| crystal | space group | system | method | remark | ω_max(Γ) [cm-1] |
|---|---|---|---|---|---|
| In2Ni3Te2 | R-3m, No. 166 | - | SevenNet-0 (machine-learned potential) | without LO-TO splitting | 280 |
| Hg2BC2 | I4/mmm | - | HSE12 | without LO-TO splitting | 1449 |
| MgTe (magnesium telluride) | P3m1, No. 156 | - | r²SCAN | without LO-TO splitting | 283 |
| PbPtYLi | F-43m, No. 216 | - | GGA-PBEsol | without LO-TO splitting | 312 |
| Cu2Co3Fe | P2/m, No. 10 | - | PET-OMat-S (machine-learned potential) | without LO-TO splitting | 269 |
| Cu3Au-type InNi3 | - | uniaxial strain ∥ [110]: -1% | GGA-PBEsol | without LO-TO splitting | 263 |
| Cd4ZnS2Se3 | R3m, No. 160 | (0001) biaxial strain, ε_∥ = +2%, ε_⊥ = 0 | PET-OMAD-S (machine-learned potential) | without LO-TO splitting | 279 |
| Pt3Au2La | Cmmm, No. 65 | - | GGA-PBEsol | without LO-TO splitting | 220 |